Calculated properties

Formula & Symmetry & Functional & Remark & Result \\
\hline
Zr$_3$Pt$_2$AuAl$_3$ & P$\bar{6}$2m, No. 189 & PET-MAD-S 1.6 (machine-learned potential) & doubtful: it relaxed to a cell whose proportions differ from the given one's by over 8% & lowest optical phonon at the zone centre (negative if imaginary) 91.39 cm⁻¹ \\
KSr2RuO5 & Immm & MACE-MPA-0 (machine-learned potential) & not the ground state & lowest optical phonon at the zone centre (negative if imaginary) 60.00 cm⁻¹ \\
CsCo$_3$O$_6$ & C2/m, No. 12 & PBEsol & - & lowest optical phonon at the zone centre (negative if imaginary) 39.49 cm⁻¹ \\
InSeO₃F & P2₁/m & SevenNet-0 (machine-learned potential) & - & lowest optical phonon at the zone centre (negative if imaginary) 47.18 cm⁻¹ \\
Ti$_4$IrAu & P4/mmm, No. 123 & PET-MAD-S 1.6 (machine-learned potential) & - & lowest optical phonon at the zone centre (negative if imaginary) 63.28 cm⁻¹ \\
Y$_2$VAsO$_8$ & I$\bar{4}$m2, No. 119 & PBEsol & - & lowest optical phonon at the zone centre (negative if imaginary) 86.35 cm⁻¹; mean electronic relative permittivity 3.970; long-wavelength refractive index (mean over directions) 1.993; birefringence (extraordinary less ordinary index) 0.182 \\
CoPt$_3$ & I4/mmm, No. 139 & MEAM (force field) & - & lowest optical phonon at the zone centre (negative if imaginary) 122.5 cm⁻¹ \\
CsInVCl$_6$ & P312, No. 149 & MACE-MPA-0 (machine-learned potential) & not the ground state & lowest optical phonon at the zone centre (negative if imaginary) 44.02 cm⁻¹ \\
ZrWMoN$_2$ & Cc, No. 9 & PET-MAD-S 1.6 (machine-learned potential) & - & lowest optical phonon at the zone centre (negative if imaginary) 122.5 cm⁻¹ \\
CaTi2Ir2 & I4/mmm & MACE-MPA-0 (machine-learned potential) & - & lowest optical phonon at the zone centre (negative if imaginary) 91.37 cm⁻¹ \\
Mg$_4$TiPt$_5$ & P4/mmm, No. 123 & PET-OMAD-S (machine-learned potential) & - & lowest optical phonon at the zone centre (negative if imaginary) 43.63 cm⁻¹ \\
Ba$_2$Rh & P$\bar{3}$m1, No. 164 & PBEsol & doubtful: two programs disagree under PBEsol & lowest optical phonon at the zone centre (negative if imaginary) 63.65 cm⁻¹ \\
TaNb6Co6 & R-3m & r2SCAN & - & lowest optical phonon at the zone centre (negative if imaginary) 85.50 cm⁻¹ \\
Ag$_8$As & I4/mmm, No. 139 & PBEsol & - & lowest optical phonon at the zone centre (negative if imaginary) 80.07 cm⁻¹ \\
Sc$_2$Pd$_2$Ge$_3$ & Cmcm, No. 63 & PBEsol & - & lowest optical phonon at the zone centre (negative if imaginary) 51.47 cm⁻¹ \\
Zr$_2$Co$_3$Al & P6$_3$/mmc, No. 194 & EAM (force field) & - & lowest optical phonon at the zone centre (negative if imaginary) 75.00 cm⁻¹ \\
V5Co8 & R-3m & r2SCAN & doubtful & lowest optical phonon at the zone centre (negative if imaginary) 102.4 cm⁻¹ \\
Ba$_2$AuO$_4$ & I4/mmm, No. 139 & PBEsol & - & lowest optical phonon at the zone centre (negative if imaginary) 84.66 cm⁻¹ \\
Y$_4$CoPd & C2/c, No. 15 & SevenNet-l3i5 (machine-learned potential) & - & lowest optical phonon at the zone centre (negative if imaginary) 26.19 cm⁻¹ \\
Ti$_2$CrCo & Fm$\bar{3}$m, No. 225 & r2SCAN & doubtful & lowest optical phonon at the zone centre (negative if imaginary) 185.6 cm⁻¹ \\
IrRhNi$_2$Al$_4$ & P4/mmm, No. 123 & PET-OMat-S (machine-learned potential) & - & lowest optical phonon at the zone centre (negative if imaginary) 81.17 cm⁻¹ \\
Ti2AgAl3 & Cmmm & EAM (force field) & doubtful: it relaxed to a cell whose proportions differ from the given one's by over 8% & lowest optical phonon at the zone centre (negative if imaginary) 98.92 cm⁻¹ \\
K2YO6I & Fm-3m & MACE-MPA-0 (machine-learned potential) & - & lowest optical phonon at the zone centre (negative if imaginary) 91.98 cm⁻¹ \\
Y$_6$Sb$_5$Se & C2/m, No. 12 & PBEsol & - & lowest optical phonon at the zone centre (negative if imaginary) 66.51 cm⁻¹ \\